First-principles data

- monoclinic HfO2 in P21/c, F on O's site next to Nb on Hf's site, charge +1, spin 1/2, on the O site with 3 Hf at a mean 2.08 Å, about C1 symmetry, nucleus: Hf with 7 O at 2.04 to 2.28 Å, 3.47 Å from the atom with the most spin: hybrid DFT (HSE06) (remark: hardly checked against measurements for such a metal; the isotropic part lacks core polarization) principal ¹⁷⁷Hf hyperfine value (smallest in size) 7.15 MHz, principal ¹⁷⁷Hf hyperfine value (middle in size) 7.61 MHz, principal ¹⁷⁷Hf hyperfine value (largest in size) 8.37 MHz